Computed values

formula; space group; functional; bulk elastic modulus [GPa]
orthorhombic ThC₂N₄; #70; r2SCAN; 123